Computed values

formula; space group; theory; bulk modulus [GPa]
Cu2GeSe3; P31m; PET-MAD-S 1.6 (machine-learned potential); 61
orthorhombic Ce2Fe3CoP4; C222, No. 21; r2SCAN; 144
cubic Na3AgCl3Br; Pm-3m, No. 221; PBEsol; 31
triclinic Sb2OSeS; P1, No. 1; LDA; 34
orthorhombic HfCoZn; Cmcm, No. 63; PBEsol; 164
rhombohedral Ga3Al2P3N2; R3m, No. 160; PBEsol; 106
monoclinic Ta3NbCN3; Pm, No. 6; PET-OMAD-S (machine-learned potential); 302
cubic PbNbO3; Pm-3m, No. 221; LDA; 211
monoclinic CdHg3TeSe3; Cm, No. 8; Stillinger-Weber (force field); 49
trigonal Zr3TiV2C6; P3m1, No. 156; PET-OMAD-S (machine-learned potential); 247
rhombohedral Pb7STe6; R-3m, No. 166; PET-OMAD-S (machine-learned potential); 43
rhombohedral CdTl4Sb4Te; R3m, No. 160; PET-MAD-S 1.6 (machine-learned potential); 40
SrLuAgSe3; C2/m; PET-MAD-S 1.6 (machine-learned potential); 54
monoclinic LaGaSe2; P21, No. 4; PET-OMAD-S (machine-learned potential); 51
Br4I3Cl; Imm2; rVV10; 14
orthorhombic HfTiMo6; Cmmm, No. 65; MACE-MPA-0 (machine-learned potential); 238